First-principles data

crystal & system & method & remark & result \\
\hline
hexafluoroacetylacetone (enol) adsorbed on dried amorphous SiO2, with strained, exposed Si and 1.4 free OH per nm² & coverage 0.69 per nm², reacted: split into C5HO2F6 (on Si) and H (on O), 1 O-H bond opened & rev-vdW-DF2//r2SCAN+rVV10 & the same calculation in r2SCAN+rVV10 missed its lab check; one small patch, and a learned potential made the glass; the surface is metastable, as it has a lower form; other products may be lower & reactive adsorption energy from the gas (negative if exothermic) -2.21 eV \\
TiHNF* decomposition to TiHF* + N* on the mixed N–Ti termination of TiN(100) & - & RPBE//rev-vdW-DF2 & this method puts whole depositions too far uphill & reaction energy (each species adsorbed separately) 2.93 eV \\
gas-phase EI fragmentation pathway OsO2F2 + e⁻ → OsOF2 + O⁺ + 2e⁻ & - & PBE0-D3(BJ)//ωB97X-D3(BJ) & not checked against measurements & thermochemical threshold energy at 0 K 18.47 eV \\
lone H ad-atom on Cu(110) & - & transition-state theory on r2SCAN+rVV10 & this method missed its lab check on barriers; only a scale, as the barrier is under 3 kT & rate per path of hopping in the easiest direction (400 °C) 1.7e+12 s⁻¹ \\
reaction 3 Mo(CO)6(g) + 2 Si2Cl6(g) → Mo3Si(s) + 3 SiCl4(g) + 18 CO(g) & - & r2SCAN+rVV10//rev-vdW-DF2 & this method missed its lab check, putting depositions too far uphill & electronic reaction energy 14.10 eV; reaction free energy with each gas at 1 bar (200 °C) 2.32 eV; reaction free energy with each gas at 1 bar (300 °C) 0.08 eV; reaction free energy with each gas at 1 bar (400 °C) -2.11 eV \\
reaction Mo((CH3)3CNH)(NH2)* → Mo((CH3)3CNH)(NH)* + H* on Mo/N-terminated β-Mo2N(001) & - & rev-vdW-DF2 & this method missed its lab check; the program warned about an electronic state & activation barrier from the adsorbed reactant 1.17 eV \\
gas-phase reaction SnCl3(OiPr) → SnCl3 + OiPr & - & ωB97M-V//PBE0-D3(BJ) & not checked against measurements & bond dissociation enthalpy at 298 K 308.1 kJ/mol; Gibbs energy of reaction at 298 K and 1 bar 254 kJ/mol; Gibbs energy of reaction at 500 K and 1 bar 215 kJ/mol; Gibbs energy of reaction at 700 K and 1 bar 176 kJ/mol \\
freestanding ZrO2 membrane with (111) faces and 8 cation layers, derived from the centrosymmetric Pbcn polymorph & indexed on a 5.0 × 5.6 × 5.2 Å cell, bare & r2SCAN+rVV10 & not checked against measurements; the Pbcn crystal isn't quite a minimum; it may have no barrier to the lower form; only metastable & mean bond length in cation layer 1 (counted from the surface, mean of both faces) 2.067 Å; mean bond length in cation layer 2 (counted from the surface, mean of both faces) 2.096 Å; mean bond length in cation layer 3 (counted from the surface, mean of both faces) 2.095 Å; mean bond length in cation layer 4 (counted from the surface, mean of both faces) 2.096 Å \\
boron-doped wurtzite Al0.75Sc0.25N (8.33% of cation sites) & stress-free, one quasi-random Al32Sc12B4N48 cell & DFT (r2SCAN) & - & static permittivity perpendicular to c (at fixed strain) 9.72; static permittivity along c (at fixed strain) 12.16 \\
rutile TiO2 with 3 Ti replaced by Hf in a supercell of 8 formula units & one quasi-random cell, stress-free, space group Imm2, the ideal rutile cell's axes a ≤ b & PBEsol on r2SCAN+rVV10 geometries & not checked against measurements & mean Born effective charge of Ti along a 5.65 e; mean Born effective charge of Ti along b 5.65 e; mean Born effective charge of Ti along c 7.04 e; mean Born effective charge of Hf along a 5.70 e; mean Born effective charge of Hf along b 5.70 e; mean Born effective charge of Hf along c 6.76 e \\
gaseous AlCl(NH2)2 & name: diamidochloroaluminium & B2GP-PLYP-D3(BJ)//ωB97X-D3(BJ) & not checked against measurements; the ion is at best metastable & adiabatic electron affinity -0.06 eV; anion vertical detachment energy 1.23 eV \\
the gas-phase reaction Co(C2H4)(CO)2(NO) → Co(CO)2(NO) + C2H4 & - & PBE0-D3(BJ) & this method missed its lab check; the functionals disagree widely & bond dissociation enthalpy at 298 K 100.9 kJ/mol; reaction entropy at 298 K and 1 bar 164 J/(mol K) \\